Simulation summary

crystal	symmetry	case	functional	remark	result	measured
IrCuAl2	Cmme	-	vdW-DF-cx	-	density of states within about 0.4 eV of the Fermi level 0.087 states/eV per atom	-
Ba2Pd6GaAs	R-3m	neutral Pd vacancy defect (v_Pd), 30 atoms/cell	DFT (r2SCAN)	doubtful: the average over energy may be far from the value at the Fermi level itself, and can even change the other way	density of states within about 0.4 eV of the Fermi level 0.312 states/eV per atom	-
Heusler NbRu2Al	-	Mo incorporated on the Ru sublattice (Mo_Ru), sublattice concentration 1/16	DFT (r2SCAN)	-	density of states within about 0.4 eV of the Fermi level 0.367 states/eV per atom	-
SrNi2Si	Pmmn	neutral Ni vacancy defect (v_Ni), 32 atoms/cell	hybrid DFT (HSE06)	-	density of states within about 0.4 eV of the Fermi level 0.337 states/eV per atom	-
Hf4Zr2CN5	C2/m	neutral Hf vacancy defect (v_Hf), 36 atoms/cell	DFT (PBEsol)	-	density of states within about 0.4 eV of the Fermi level 0.222 states/eV per atom	-
Ti4C2SbP	P-6m2	-	AM05	-	density of states within about 0.4 eV of the Fermi level 0.509 states/eV per atom	-
DyPd2Sn	Fm-3m	-	DFT (PBEsol)	-	density of states within about 0.4 eV of the Fermi level 1.794 states/eV per atom; spin polarisation near the Fermi level -72.57 %; largest spin moment on one atom 4.750 μB	ordered moment = 6.7 μB (L2_1 (Heusler), for Dy)
TaNb2Si2	P4/mbm	neutral Ta vacancy defect (v_Ta), 30 atoms/cell	r2SCAN+D3(BJ)+SOC	-	density of states within about 0.4 eV of the Fermi level 0.401 states/eV per atom	-
La5YIn6	C2/m	neutral La vacancy defect (v_La) (site 1 of 3), 24 atoms/cell	r2SCAN+SOC	-	density of states within about 0.4 eV of the Fermi level 0.736 states/eV per atom	-
Zr8NO3	C2/m	neutral O interstitial (O_i), 36 atoms/cell	DFT (LDA)	-	density of states within about 0.4 eV of the Fermi level 0.488 states/eV per atom	-
TiMoN	P4/nmm	neutral Ti vacancy defect (v_Ti), 24 atoms/cell	SCAN+rVV10	-	density of states within about 0.4 eV of the Fermi level 0.486 states/eV per atom	-
Zr4Co7Ge6	Im-3m	Ca incorporated on the Zr sublattice (Ca_Zr), sublattice concentration 1/8	hybrid DFT (HSE06)	doubtful: the average over energy may be far from the value at the Fermi level itself, and can even change the other way	density of states within about 0.4 eV of the Fermi level 0.134 states/eV per atom	-
Y4BSe2S	Cmmm	-	r2SCAN+SOC	-	density of states within about 0.4 eV of the Fermi level 0.270 states/eV per atom; energy of mixing from Y4BSe3 and Y4BS3 in the Cmmm structure 44.72 meV/atom	-
Fe12PtPd3	Im-3m	neutral Pd-on-Fe antisite, 32-atom cell	DFT (PBEsol)	-	density of states within about 0.4 eV of the Fermi level 1.162 states/eV per atom; spin polarisation near the Fermi level -39.67 %; net spin moment of the cell 64.58 μB; largest spin moment on one atom 2.742 μB	-
MoNiAs	P-62m	Pb substituting for As (3-fold site), 1 in 9	SG4	-	density of states within about 0.4 eV of the Fermi level 0.748 states/eV per atom	-
CaIrAl4Si2	P4/mmm	neutral Ir-on-Al antisite (Ir_Al), 32 atoms/cell	r2SCAN+SOC	-	density of states within about 0.4 eV of the Fermi level 0.253 states/eV per atom	-
Ta4W3	R-3m	vanadium incorporated on the Ta sublattice (next to 5 Ta and 3 W), sublattice concentration 1/16	DFT (r2SCAN)	-	density of states within about 0.4 eV of the Fermi level 0.817 states/eV per atom	-
W3Mo5	Pmm2	Cr substituting for Mo (site 4 of 5), 20% Cr	r2SCAN+SOC	-	density of states within about 0.4 eV of the Fermi level 0.539 states/eV per atom	-
4Hc-tantalum diselenide	-	Na incorporated on the Ta sublattice (Na_Ta) (site 1 of 2), sublattice concentration 1/12	rVV10	doubtful: a label or description may not fit the structure that was computed	density of states within about 0.4 eV of the Fermi level 0.593 states/eV per atom	-
Mg3IrZn8	Cm	neutral Zn vacancy defect (v_Zn) (site 2 of 4), 36 atoms/cell	BLYP	-	density of states within about 0.4 eV of the Fermi level 0.219 states/eV per atom	-
CaPd3Al2	P6/mmm	-	DFT (LDA)	doubtful	density of states within about 0.4 eV of the Fermi level 0.269 states/eV per atom	-
CrRh2Pt	P4/mmm	Pd incorporated on the Rh sublattice (Pd_Rh), sublattice concentration 1/16	DFT (PBEsol)	-	density of states within about 0.4 eV of the Fermi level 1.029 states/eV per atom; spin polarisation near the Fermi level 42.80 %; net spin moment of the cell 13.47 μB; largest spin moment on one atom 2.146 μB	-
V4In2CN	P-3m1	O incorporated on the C sublattice (O_C), sublattice concentration 1/4	hybrid DFT (HSE06)	-	density of states within about 0.4 eV of the Fermi level 0.390 states/eV per atom	-
palladium diselenide	Pa-3	Mo incorporated on the Pd sublattice (Mo_Pd), sublattice concentration 1/8	DFT (PBEsol)	-	density of states within about 0.4 eV of the Fermi level 0.573 states/eV per atom	-
RuCo2	Immm	-	DFT (r2SCAN)	-	density of states within about 0.4 eV of the Fermi level 1.302 states/eV per atom	-
titanium monoxide	P-62m	-	GFN1-xTB (tight binding)	doubtful: the average over energy may be far from the value at the Fermi level itself, and can even change the other way	density of states within about 0.4 eV of the Fermi level 1.485 states/eV per atom	-
NbVCu2Ge4	P4mm	Mo incorporated on the vanadium sublattice (Mo_V), sublattice concentration 1/4	DFT (r2SCAN)	-	density of states within about 0.4 eV of the Fermi level 0.262 states/eV per atom	-
Ta2Pd	Fmmm	neutral Ta vacancy defect (v_Ta), 27 atoms/cell	r2SCAN+rVV10+SOC	-	density of states within about 0.4 eV of the Fermi level 0.750 states/eV per atom	-
Y6Pt13Ga4	Im-3m	Zn incorporated on the Pt sublattice (Zn_Pt) (next to 6 Y), sublattice concentration 1/26	DFT (PBEsol)	-	density of states within about 0.4 eV of the Fermi level 0.423 states/eV per atom	-
Ba4Ag3Ga	Pmm2	neutral Ba vacancy defect (v_Ba) (next to 3 Ag and 4 Ga), 32 atoms/cell	DFT (r2SCAN)	-	density of states within about 0.4 eV of the Fermi level 0.758 states/eV per atom	-
niobium monosulfide	P3m1	Bi incorporated on the Nb sublattice (Bi_Nb), sublattice concentration 1/18	r2SCAN+SOC	-	density of states within about 0.4 eV of the Fermi level 0.609 states/eV per atom	-
VCr4Ir5	P4/mmm	-	TASK	-	density of states within about 0.4 eV of the Fermi level 0.906 states/eV per atom	-